Simulation summary

Task: estimate the PBEsol result for a film, in (100) orientation, of Au1 Ca1 Ga2 Pd1 (about 8 Å thick, orientation given in the ordered crystal's axes, with cadmium in place of the outermost gold).
Answer: workfunction 3.97 eV

Task: estimate the r2SCAN+rVV10 result for the (110) facet of Cr1 Ge1 O4 (I41md, No. 109) (t_film = 8.8 Å).
Answer: workfunction 7.08 eV

Q: What does r²SCAN give for a Ga_Zn center in a sheet of zinc indium selenide (substituted fraction x = 1/4) (remark: doubtful)?
A: The workfunction is 5.38 eV.

Task: estimate the r2SCAN+SOC result for the (100) facet of Pt4 Ta1 (I4/m, No. 87) (t_film = 12.5 Å).
Answer: workfunction 5.10 eV

Q: What does LDA give for the (010) facet of Au3 Sn2 (Fdd2, No. 43) (t_film = 7.0 Å)?
A: The workfunction is 4.60 eV.

Q: What does optPBE-vdW give for the (110) facet of Pd8 Sb1 Zn2 (C2/m, No. 12) (t_film = 3.9 Å)?
A: The workfunction is 4.94 eV.

Q: What does HSE06 give for a film, in (010) orientation, of Co6 Hf1 Zn5 (roughly 12 Å in thickness, corresponding to a {110} face of the cubic parent) (remark: doubtful: a missing or small moment may come from starting with too little spin, or none)?
A: The workfunction is 4.58 eV.

Task: estimate the PBEsol result for the (110) facet of Cu2 Sc3 (P4/mmm, No. 123) (t_film = 9.1 Å).
Answer: workfunction 3.41 eV

Q: What does PBEsol give for the (010) facet of Cu13 Ni2 (P-1, No. 2) (t_film = 10.7 Å)?
A: The workfunction is 4.68 eV.

Q: What does HSE12s give for a film, in (101) orientation, of Ga3 Zr5 (≈7 Å thick, Ga → Al substitution at the outermost Ga sites)?
A: The workfunction is 3.77 eV.

Task: estimate the MS-PBEl result for a film, in (110) orientation, of Ga1 Y1 Zr2 (about 8 Å thick, orientation given in the ordered crystal's axes, with tantalum in place of the outermost zirconium).
Answer: workfunction 3.29 eV

Q: What does PBEsol give for the (100) facet of Ga1 Hf1 Ti1 Zn1 (I-4m2, No. 119) (t_film = 6.2 Å)?
A: The workfunction is 3.96 eV.

Task: estimate the HSE06 result for the (110) surface of Sc2RuPd (P4/mmm) (6.8 Å film).
Answer: workfunction 3.99 eV

Q: What does r²SCAN give for the (110) facet of Mo1 Nb1 Pt4 (Pmmm, No. 47) (t_film = 9.1 Å)?
A: The workfunction is 5.15 eV.

Task: estimate the PBEsol result for the (100) facet of Hf8 Si1 (I4/mmm, No. 139) (t_film = 18.6 Å).
Answer: workfunction 3.65 eV

Task: estimate the r²SCAN result for the (110) facet of Ge1 Mg1 Pd1 Pt1 (F-43m, No. 216) (t_film = 8.8 Å).
Answer: workfunction 4.27 eV